Simulation summary

ordered Cs0.5Rb0.5NaSe0.5S0.5 (Imm2) | MACE-MPA-0 (machine-learned potential) | E_f: -1.08 eV per atom
BaMgGa3 (I-4m2), neutral barium on the magnesium site, supercell size: 25 atoms | WC | density of states within about 0.4 eV of the Fermi energy: 0.408 states/eV per atom